We ran r2SCAN+D3(BJ) on orthorhombic Sb2Se3 [Pnma] (+1% biaxial strain in the (100) plane) and found that its harmonic mean of the directional hole effective masses is 0.569 m_0, its ΔE vs. the undeformed cell is 1.151 meV/atom and its avg. in-plane stress (+ = tension) is 0.690 GPa.